Within r2SCAN, Nb on the Be site (Nb(Be)) in wurtzite BeO (remark: may be far off, from a poor partition) is found to have a Bader charge on Nb for defect charge state q = -4 of -1.08 e.